First-principles data

Within DFT (PBE), ZrO2 (Pca21) is found to have a lowest q = 0 optical phonon frequency ν<sub>opt</sub> (minus sign if imaginary) of 116.3 cm⁻¹, an average high-frequency dielectric constant of 5.456 and an isotropically averaged refractive index n(λ → ∞) of 2.336. As measured, ZrO2 (phase not stated) has a refractive index of 2.13. As measured, ZrO2 (tetragonal, P42/nmc) has an electronic permittivity of 4.9 (average over directions).
orthorhombic SnSi<sub>3</sub>O<sub>8</sub> (Cmmm, No. 65) was studied in DFT (PBEsol), where its lowest q = 0 optical phonon frequency ν<sub>opt</sub> (minus sign if imaginary) equals 176.9 cm⁻¹, its average high-frequency dielectric constant equals 3.752 and its isotropically averaged refractive index n(λ → ∞) equals 1.937.
hexagonal tantalum niobium phosphide (TaNbP<sub>2</sub>) (P-6m2, No. 187) was studied in optB88-vdW, where its lowest q = 0 optical phonon frequency ν<sub>opt</sub> (minus sign if imaginary) equals 178.7 cm⁻¹.
orthorhombic GaAlPSb (Pmm2, No. 25) was studied in DFT (PBEsol), where its lowest q = 0 optical phonon frequency ν<sub>opt</sub> (minus sign if imaginary) equals 71.70 cm⁻¹.
orthorhombic Ba<sub>2</sub>FeNbO<sub>6</sub> (barium iron niobate) (Amm2, No. 38) was studied in CHGNet 0.3.0 (machine-learned potential), where its lowest q = 0 optical phonon frequency ν<sub>opt</sub> (minus sign if imaginary) equals 73.20 cm⁻¹.
Within Stillinger-Weber (force field), orthorhombic CdHg<sub>4</sub>SSe<sub>4</sub> (Imm2, No. 44) is found to have a lowest q = 0 optical phonon frequency ν<sub>opt</sub> (minus sign if imaginary) of 42.17 cm⁻¹.
cubic Cs<sub>2</sub>GeF<sub>6</sub> (cesium hexafluorogermanate) (Fm-3m, No. 225) (on the lattice of Cs2SiF6) was studied in DFT (PBEsol), where its lowest q = 0 optical phonon frequency ν<sub>opt</sub> (minus sign if imaginary) equals 64.29 cm⁻¹, its average high-frequency dielectric constant equals 2.152, its isotropically averaged refractive index n(λ → ∞) equals 1.467 and its double refraction (n<sub>e</sub> − n<sub>o</sub>) equals 0.000.
cubic intermetallic Li<sub>2</sub>CdPb (Fm-3m, No. 225) was studied in DFT-LDA, where its lowest q = 0 optical phonon frequency ν<sub>opt</sub> (minus sign if imaginary) equals 85.29 cm⁻¹.